perovskite SrHfO₃ with 2 Bi substituting for Sr and 1 Sr vacancy per 8 formula units, most stable of the arrangements considered, mechanically free, symmetry Pm; r2SCAN+rVV10 (remark: not checked against measurements); ECN of Bi: 5; maximum displacement of bismuth atoms from their ideal sites: 0.49 Å; mean Hf–X distance (X = bonded atom): 2.077 Å; shortest Hf–X bond (X = any bonded atom): 2.006 Å; ECN of Hf: 5.9; maximum displacement of hafnium atoms from their ideal sites: 0.11 Å